Q: What does HSE06 give for BeAg₂F₄ [No. 121]?
A: The computed smallest direct gap is 3.328 eV and the median energy of the optical transitions is 12.14 eV.

Task: estimate the TASK result for IrPtNi3Al5 [P4mm] (+2.4% biaxial strain in the (001) plane).
Answer: density of states within about 0.2 eV of the Fermi level 0.320 states/eV per atom